Calculated properties

1. TiHfNbC3 [Imm2]: hybrid DFT (HSE06) formation enthalpy -0.92 eV atom⁻¹
2. triclinic Ga3As3Te4Se2 [P-1]: DFT (LDA) formation enthalpy -0.11 eV atom⁻¹